Simulation summary

compound & symmetry & functional & electrons per atom (filled shells, Ir 5d) & band centre from the valence band top (filled shells, Ir 5d) [eV] & electrons per atom (filled shells, H 1s) & band centre from the valence band top (filled shells, H 1s) [eV] \\
\hline
Li3IrH6 & Pnma & r2SCAN meta-GGA & 8.2 & -1.25 & 1.3 & -2.58 \\